1. LiGaGe-type LiBeSb in P63mc, temperature: 300, grain: 20, mass of: Be, mass: 65.4: Boltzmann equation in r²SCAN+rVV10, with Be's mass set to 65.4 directionally averaged κ_L at 300 K from the r2SCAN phonon BTE with one element's mass altered 5.69 W m-1 K-1, largest eigenvalue of κ_lat (r2SCAN, phonon BTE, T = 300 K, one element's mass altered) 6.31 W m-1 K-1, r2SCAN BTE phonon thermal conductivity κ_ph in the direction of poorest heat conduction at 300 K, with one element assigned a different mass 5.37 W m-1 K-1, κ_L,max/κ_L,min at 300 K (r²SCAN, BTE, mass of one element modified) 1.18, isotopically pure average lattice thermal conductivity at 300 K (r2SCAN, BTE, one element's mass changed) 5.73 W m-1 K-1, mean fractional linewidth ⟨Γ/ω⟩ at T = 300 K from the phonon BTE (r2SCAN, one element assigned a different mass) 2.05 %
2. Zn2Ge2AsP3 in C2, temperature: 300, mass of: As, mass: 31.0: Boltzmann equation in r²SCAN, with As's mass set to 31 directionally averaged κ_L at 300 K from the r2SCAN phonon BTE with one element's mass altered 37.14 W m-1 K-1, largest eigenvalue of κ_lat (r2SCAN, phonon BTE, T = 300 K, one element's mass altered) 39.07 W m-1 K-1, r2SCAN BTE phonon thermal conductivity κ_ph in the direction of poorest heat conduction at 300 K, with one element assigned a different mass 34.58 W m-1 K-1, κ_L,max/κ_L,min at 300 K (r²SCAN, BTE, mass of one element modified) 1.13, isotopically pure average lattice thermal conductivity at 300 K (r2SCAN, BTE, one element's mass changed) 40.28 W m-1 K-1, mean fractional linewidth ⟨Γ/ω⟩ at T = 300 K from the phonon BTE (r2SCAN, one element assigned a different mass) 0.70 %